Simulation summary

- AgCl$_{6}$Cs$_{2}$Y (space group Fm-3m): PET-OMat-S (machine-learned potential) volume per atom 31.9 A^3/atom